Computed values

When a randomly mixed alloy of Zr2Si0.25Ir0.75 [I4/mcm] is calculated with r2SCAN, the average Zr–Si nearest-neighbor distance is 2.81 Å, the average Zr–Ir nearest-neighbor distance is 2.82 Å, the average NN distance d(Si–Si) is 2.81 Å, the average Si–Ir nearest-neighbor distance is 2.74 Å and the average NN distance d(Ir–Ir) is 2.83 Å.
When a randomly mixed alloy of NiW0.5Mo0.5O4 [P2/c] is calculated with r2SCAN+U, the average W–O nearest-neighbor distance is 1.94 Å and the average Mo–O nearest-neighbor distance is 1.94 Å.
We ran r2SCAN+U on a randomly mixed alloy of LaV0.5Rh0.5O3 [P21/c] and found that its average V–O nearest-neighbor distance is 2.01 Å and its average Rh–O nearest-neighbor distance is 2.06 Å.
We ran r2SCAN+U on a randomly mixed alloy of Sr2Mo0.5Ru0.5O4 [Immm] (remark: One of its two starts of the spins gave no result, and may have been far lower, so its energies are only upper limits) and found that its average Mo–O nearest-neighbor distance is 1.99 Å and its average Ru–O nearest-neighbor distance is 2.00 Å.
We ran r2SCAN on a randomly mixed alloy of Cu2Zn0.25Fe0.75SnS4 [I-42m] and found that its average Zn–S nearest-neighbor distance is 2.34 Å and its average Fe–S nearest-neighbor distance is 2.31 Å.
When a randomly mixed alloy of Cd0.625Ag0.375S [P63mc] is calculated with r2SCAN+rVV10, the average Cd–S nearest-neighbor distance is 2.52 Å and the average Ag–S nearest-neighbor distance is 2.46 Å.
We ran r2SCAN on a randomly mixed alloy of Ga0.625Cu0.375N [P63mc] and found that its average Ga–N nearest-neighbor distance is 1.94 Å and its average Cu–N nearest-neighbor distance is 1.94 Å.
We ran r2SCAN on a randomly mixed alloy of Au0.746Rh0.254 [Fm-3m] and found that its average NN distance d(Au–Au) is 2.88 Å, its average Au–Rh nearest-neighbor distance is 2.85 Å and its average NN distance d(Rh–Rh) is 2.77 Å.
When a random alloy of Fe2Mn0.25V0.75Al [Fm-3m] is calculated with r2SCAN (remark: HSE06's gap comes out narrower than the semilocal one, so one of them is wrong), the average Fe–Mn nearest-neighbor distance is 2.45 Å and the average Fe–V nearest-neighbor distance is 2.45 Å.
When a randomly mixed alloy of Lu0.875Sc0.125VO4 [I41/amd] is calculated with r2SCAN, the average Lu–O nearest-neighbor distance is 2.32 Å and the average Sc–O nearest-neighbor distance is 2.27 Å.
We ran r2SCAN on a randomly mixed alloy of ZrGe0.5Si0.5O4 [I41/a] and found that its average Ge–O nearest-neighbor distance is 1.76 Å and its average Si–O nearest-neighbor distance is 1.66 Å.
When a randomly mixed alloy of (Fe0.75In0.25)2O3 [R-3c] is calculated with r2SCAN+U, the average Fe–O nearest-neighbor distance is 2.05 Å and the average In–O nearest-neighbor distance is 2.16 Å.
When a randomly mixed alloy of Cu2CdSnTe1.5S2.5 [I-42m] is calculated with r2SCAN+rVV10, the average Cu–Te nearest-neighbor distance is 2.58 Å, the average Cu–S nearest-neighbor distance is 2.31 Å, the average Cd–Te nearest-neighbor distance is 2.80 Å, the average Cd–S nearest-neighbor distance is 2.56 Å, the average Sn–Te nearest-neighbor distance is 2.74 Å and the average Sn–S nearest-neighbor distance is 2.47 Å.
We ran r2SCAN on a randomly mixed alloy of Zn0.375Mg0.625GeAs2 [I-42d] and found that its average Zn–As nearest-neighbor distance is 2.48 Å and its average Mg–As nearest-neighbor distance is 2.59 Å.
We ran r2SCAN+U on a randomly mixed alloy of La2NiPt0.75Mn0.25O6 [P21/c] and found that its average Pt–O nearest-neighbor distance is 2.02 Å and its average Mn–O nearest-neighbor distance is 1.93 Å.
When a randomly mixed alloy of Cu3As0.75Sb0.25Se4 [I-42m] is calculated with r2SCAN, the average As–Se nearest-neighbor distance is 2.46 Å and the average Sb–Se nearest-neighbor distance is 2.59 Å.
We ran r2SCAN on a randomly mixed alloy of Zr0.5Hf0.5Ge2 [Cmcm] and found that its average Zr–Ge nearest-neighbor distance is 2.89 Å and its average Hf–Ge nearest-neighbor distance is 2.88 Å.
When a randomly mixed alloy of CuAl0.625In0.375Se2 [I-42d] is calculated with r2SCAN, the average Al–Se nearest-neighbor distance is 2.42 Å and the average In–Se nearest-neighbor distance is 2.60 Å.
We ran r2SCAN+rVV10 on a random alloy of Mo0.938Cr0.062Te2 [P63/mmc] and found that its average Mo–Te nearest-neighbor distance is 2.72 Å and its average Cr–Te nearest-neighbor distance is 2.68 Å.
We ran r2SCAN on a randomly mixed alloy of Ga0.25Sc0.75TaO4 [P2/c] and found that its average Ga–O nearest-neighbor distance is 2.01 Å and its average Sc–O nearest-neighbor distance is 2.11 Å.
When a randomly mixed alloy of Nb0.75Sc0.25B2 [P6/mmm] is calculated with r2SCAN, the average Nb–B nearest-neighbor distance is 2.46 Å and the average Sc–B nearest-neighbor distance is 2.45 Å.
We ran r2SCAN+rVV10 on a randomly mixed alloy of (Bi0.625Cr0.375)2Te3 [R-3m] and found that its average Bi–Te nearest-neighbor distance is 3.14 Å and its average Cr–Te nearest-neighbor distance is 2.82 Å.
We ran r2SCAN on a randomly mixed alloy of GdAl0.125Ga0.875O3 [Pnma] and found that its average Al–O nearest-neighbor distance is 1.93 Å and its average Ga–O nearest-neighbor distance is 1.99 Å.
When a randomly mixed alloy of Y0.5Bi0.5VO4 [I41/amd] is calculated with r2SCAN, the average Y–O nearest-neighbor distance is 2.38 Å and the average Bi–O nearest-neighbor distance is 2.43 Å.
We ran r2SCAN+rVV10 on a random alloy of Cd0.629Mg0.371Te [F-43m] and found that its average Cd–Te nearest-neighbor distance is 2.82 Å and its average Mg–Te nearest-neighbor distance is 2.79 Å.
We ran r2SCAN on a randomly mixed alloy of Ca3Ge0.476Sn0.524O [Pm-3m] and found that its average Ca–Ge nearest-neighbor distance is 3.35 Å and its average Ca–Sn nearest-neighbor distance is 3.39 Å.
When a randomly mixed alloy of Ti3Si0.714Ge0.286C2 [P63/mmc] is calculated with r2SCAN, the average Ti–Si nearest-neighbor distance is 2.71 Å, the average Ti–Ge nearest-neighbor distance is 2.72 Å, the average NN distance d(Si–Si) is 3.05 Å, the average Si–Ge nearest-neighbor distance is 3.10 Å and the average NN distance d(Ge–Ge) is 3.09 Å.
When a randomly mixed alloy of Ca(V0.125Sc0.875)2O4 [P21/c] is calculated with r2SCAN+U, the average V–O nearest-neighbor distance is 2.07 Å and the average Sc–O nearest-neighbor distance is 2.12 Å.
When a randomly mixed alloy of LuNi0.75Mn0.25O3 [Pnma] is calculated with r2SCAN+U, the average Ni–O nearest-neighbor distance is 1.98 Å and the average Mn–O nearest-neighbor distance is 1.92 Å.
When a randomly mixed alloy of ScInN (Sc content 93.8%) [Fm-3m] is calculated with r2SCAN, the average Sc–N nearest-neighbor distance is 2.25 Å and the average In–N nearest-neighbor distance is 2.31 Å.
We ran r2SCAN+rVV10 on a randomly mixed alloy of (Bi0.8665Ga0.1335)2Te3 [R-3m] and found that its average Bi–Te nearest-neighbor distance is 3.16 Å and its average Ga–Te nearest-neighbor distance is 3.10 Å.
We ran r2SCAN on a random alloy of Cu3V0.5As1.5O8 [P-1] and found that its average V–O nearest-neighbor distance is 1.72 Å and its average As–O nearest-neighbor distance is 1.70 Å.